| crystal | system | functional | remark | electron affinity [eV] |
|---|---|---|---|---|
| Sb4Se3Te3 | sheet | HSE06@PBE | doubtful | 4.4 |